DFT results

compound & system & method & remark & initial-state contribution to the O 1s binding energy shift from the average over O atoms in the defect-free film [eV] & initial-state O 1s core-level shift (CLS) from the same atom's binding energy in the pristine structure [eV] \\
\hline
amorphous oxide with a metal composition of In:Ga:Zn = 2:3:1 & O atom (bonded to 2 Ga and 2 Zn; to 2 Ga and 1 Zn without the defect; 2.37 Å from the defect) at interstitial H (charge -1; as a hydroxyl; nearest metals In at 2.3 Å, Ga at 2.5 Å, Ga at 2.6 Å, Ga at 2.7 Å and Zn at 3.0 Å) & r²SCAN & not checked against measurements; a learned potential made the glass; metals trap two of the electrons, and in HSE06 such forms are almost never as stable as charge +1; includes a lasting rearrangement of the glass; without the cell's charged background, about 0.2 eV higher per unit of positive charge; with the core hole its sign may differ & 0.05 & 0.11 \\
a-Ga-Zn-O (cation ratio Ga:Zn = 1:5) & O atom (neighbours Ga at 1.89 Å (which has 5 O), Zn at 1.90 Å (4 O), Zn at 1.94 Å (4 O); 3.25 Å from the defect) at an O vacancy holding two H (charge 0; as two H on metals; the missing O was bonded to 1 Ga and 3 Zn; nearest metals Zn at 1.6 Å, Ga at 2.0 Å, Zn at 2.2 Å, Zn at 2.3 Å and Ga at 3.3 Å) & r²SCAN & not checked against measurements; a learned potential made the glass; with the core hole its sign may differ & -0.41 & -0.33 \\
amorphous Ga2O3 & O atom (bonded to 3 Ga; 2.24 Å from the defect) at an O vacancy (charge +2; the missing O was bonded to 3 Ga; nearest metals Ga at 1.7 Å, Ga at 2.1 Å, Ga at 2.8 Å, Ga at 3.1 Å and Ga at 3.6 Å) & r²SCAN & not checked against measurements; a learned potential made the glass; includes a lasting rearrangement of the glass; without the cell's charged background, about 0.2 eV higher per unit of positive charge; with the core hole its sign may differ & -0.19 & 0.48 \\
amorphous oxide with a metal composition of In:Ga:Zn = 1:4:1 & O atom (bonded to 1 In and 2 Ga; 2.63 Å from the defect) at an O vacancy holding one H (charge -1; as H on metal; the missing O was bonded to 1 In, 1 Ga and 1 Zn; nearest metals Ga at 1.5 Å, In at 1.8 Å, Zn at 2.3 Å, In at 3.4 Å and Ga at 3.6 Å) & r²SCAN & not checked against measurements; a learned potential made the glass; metals trap two of the electrons, and in HSE06 such forms are almost never as stable as charge +1; without the cell's charged background, about 0.2 eV higher per unit of positive charge; with the core hole its sign may differ & -0.46 & -0.22 \\